Simulation summary

formula  symmetry  case  theory  remark  result
GaN  -  Li-F pair (Li_Ga–F_i), charge -2, spin 1/2, about Cs symmetry, nucleus: N with 4 Ga at 1.93 to 1.98 Å, 2.84 Å from the atom with the most spin, mean of 2 alike  PBEsol on HSE06 geometries  -  isotropic part of the nitrogen-14 hyperfine tensor 1.94 MHz; axial part b of the ¹⁴N hyperfine interaction (A∥ = a_iso + 2b) 1.24 MHz; e²Qq/h (¹⁴N) -0.42 MHz; spin-up minus spin-down electron count in the atom's Voronoi cell 0.020 electrons
h-BN  -  O-Si pair (O_N–Si_B), at the measured lattice, charge +1, spin 1/2, about Cs symmetry, nucleus: N with 3 B at 1.45 to 1.46 Å, 2.91 Å from the atom with the most spin  r2SCAN on HSE06 geometries  in a test radical the isotropic part was over 25% off the all-electron value  isotropic part of the nitrogen-14 hyperfine tensor 20.1 MHz; axial part b of the ¹⁴N hyperfine interaction (A∥ = a_iso + 2b) 5.35 MHz
AlN  -  O-S pair (O_N–S_N), charge +1, spin 1/2, about C1 symmetry, nucleus: N with 4 Al at 1.86 to 1.90 Å, 1.86 Å from the atom with the most spin  HSE  this charge is never the stable one  isotropic part of the nitrogen-14 hyperfine tensor 27.8 MHz; axial part b of the ¹⁴N hyperfine interaction (A∥ = a_iso + 2b) 2.45 MHz; e²Qq/h (¹⁴N) -0.43 MHz; η 0.13; spin-up minus spin-down electron count in the atom's Voronoi cell 0.054 electrons; net s-electron spin within the atom's projector augmented-wave sphere 0.009 electrons
Si2N2O  Cmc21  Co substitutional on Si (Co_Si), charge -1, spin 2, about C1 symmetry, nucleus: N with 2 Si at 1.68 Å and 1 Co at 1.88 Å, 1.88 Å from the atom with the most spin  r2SCAN on HSE06 geometries  in a test radical the isotropic part was over 25% off the all-electron value  isotropic part of the nitrogen-14 hyperfine tensor 8.70 MHz; axial part b of the ¹⁴N hyperfine interaction (A∥ = a_iso + 2b) -1.63 MHz
beta-Si3N4  -  Cd substitutional on Si (Cd_Si), charge 0, spin 1, about Cs symmetry, nucleus: N with 2 Si at 1.73 Å and 1 Cd at 2.10 Å, with the most spin  HSE  -  isotropic part of the nitrogen-14 hyperfine tensor 13.0 MHz; axial part b of the ¹⁴N hyperfine interaction (A∥ = a_iso + 2b) 18.0 MHz; e²Qq/h (¹⁴N) 4.62 MHz; η 0.56; spin-up minus spin-down electron count in the atom's Voronoi cell 0.740 electrons; net s-electron spin within the atom's projector augmented-wave sphere 0.019 electrons